formula	symmetry	case	method	remark	result
SiH2I2 + NH2 → SiHI2 + NH3 TS (abstraction, gas phase)	-	on the doublet potential energy surface	ωB97X-D3(BJ)	-	magnitude of the imaginary frequency 799 cm-1; Si-N distance (additional bond between the two reactants) 3.05 Å; Si-N Mayer bond order (additional bond between the two reactants) 0.13; total Hirshfeld charge on the first reactant's atoms 0.01 e; net spin population on the first reactant's atoms 0.28
GaF3(01-12) at its sixfold site	-	reaction Ga* + 3 F* + H(Me2amd)(g) → Ga vacancy + GaF2(Me2amd)(g) + HF(g) (Me2amd = N,N'-dimethylacetamidinate) at a top Ga atom (originally bonded to 6 F), 2.01 nm² cell	RPBE//r2SCAN+rVV10	r2SCAN+rVV10 missed its lab check on which materials etch	overall reaction energy per atom removed 1.55 eV
a free-standing (100) film of 6 cation layers cut from polar orthorhombic (Pca21) HfO2	-	polar axis c, 1×2 cell, bare, doped with 1 Si for Hf per 51 Å² cell, dopants in the outermost cation layer	r2SCAN+rVV10	this method missed its lab check; the doped film is only metastable; includes the doped film's leaving its phase with the dopants in the middle	segregation energy from the film's middle (negative if favorable) -0.330 eV per Si
polar orthorhombic ZrO2 (space group 29) with a cation-site Ti fraction of 12.5%	-	(001) epitaxial film, biaxial strain of -2%, alloy modelled by one Zr28Ti4O64 SQS, spatially uniform switching via a tetragonal structure	HSE06 on r2SCAN+rVV10 geometries	-	calculated band gap (at the transition state) 4.72 eV
homogeneous gas reaction in which ReCl5 and SiH2I2 swap ligands to yield ReCl4I and SiH2ClI	-	-	ωB97M-V//ωB97X-D3(BJ) (ωB97X-V for some structures)	-	Eckart tunneling factor at the highest transition state (100 °C) 1; Eckart tunneling factor at the highest transition state (200 °C) 1; Eckart tunneling factor at the highest transition state (300 °C) 1; Eckart tunneling factor at the highest transition state (400 °C) 1
wurtzite AlN(0001) capacitor with short-circuited Pt(111) electrodes	-	8 cation planes thick, fcc Pt strained to fit the film, abrupt single-domain model, with 2/3 N added for each outermost cation at its top interface, at the top electrode	LDA on r2SCAN+rVV10 geometries	the same calculation in r2SCAN+rVV10 missed its lab check; an electrode reconstructed; includes any change in the interface's bonding	change in the electron barrier on polarization switching (pointing away from the electrode minus toward it) 0.48 eV
monoclinic ZrO2	P21/c	F on O's site next to Ti on Zr's site, in its lowest form at each charge	HSE06 hybrid DFT	not checked against measurements	relaxation volume (charge 0) -3.2 Å³
bare θ-TaN(0001), ending in Ta	-	C atom (in C2H3O; bonded to 3 H and C) of reacted acetic acid (split into C2H3O (on Ta), O (on Ta) and H (on Ta)), θ = 1.12 nm⁻²	RPBE ΔSCF on r2SCAN+rVV10 geometries	not checked against measurements; the surface is metastable, as it has a lower form; other products may be lower	core-level C 1s binding-energy shift (relative to C bonded to 3 H and C in gaseous AcOH, after adding the adsorbate-free surface's work function) -1.78 eV
hexagonal lanthanum(III) oxide	P-3m1	F_O-V_O complex, charge -3, spin 1, on the O site with 6 La at a mean 2.73 Å and the O site with 4 La at a mean 2.39 Å, about C1 symmetry, nucleus: O with 4 La at 2.30 to 2.46 Å, 2.43 Å from the atom with the most spin	r2SCAN on HSE06 geometries	the ground state is unsure	quadrupole coupling eQVzz/h of ¹⁷O -1.16 MHz; net spin on the atom (in its Voronoi cell) 0.111 electrons
porous low-k organosilicate glass (SiCOH) with two methyl groups per three Si atoms (simulated as Si27C18O45H54)	-	reaction Si-O + H2S → Si-SH + H-O of one molecule with one Si-O bond, at the saddle point for breaking one 1.61 Å bond between the attacked Si (bonded to 4 O) and the leaving O (bonded to 2 Si, bond angle 146°), selected for its low transition state	r2SCAN+rVV10	the glass is a bond-switching model	Bader charge of the attacked Si 3.17 e; Bader charge of the leaving O -1.53 e; Bader charge of the molecule's S -0.58 e; Bader charge of the transferred H 0.63 e
4H-SiC	P63mc	Si on C's site next to interstitial F, on the hexagonal site of C, net spin 1 μB at charge 0 and 0 μB at charge -1	HSE06 + one-dimensional multiphonon theory	one charge is never the lowest (negative U); such values missed their lab check badly, and real capture can be far faster	direct multiphonon capture cross-section at 300 K (electron capture at charge 0) 2.5e-20 cm²; direct multiphonon capture cross-section at 150 K (electron capture at charge 0) 1.4e-20 cm²; direct multiphonon capture cross-section at 450 K (electron capture at charge 0) 6.2e-20 cm²; direct multiphonon capture coefficient at 300 K (electron capture at charge 0) 5e-13 cm³/s; activation energy of the capture cross-section near 300 K (electron capture at charge 0) 0.04 eV
NH2/NH-terminated β-Si3N4(0001) (6.0 NH2/nm², 6.0 NH/nm²)	-	etch step (*N)2(*NH)SiCl + HF(g) → (*N)2(*NH)SiF + HCl(g) (HF replacing Cl), periodic slab with a lateral area of 1.50 nm²	HSE06-D3(BJ)//r2SCAN+rVV10 with a CCSD(T) cluster correction	not checked against measurements	adsorption energy before reaction (negative if bound) -0.76 eV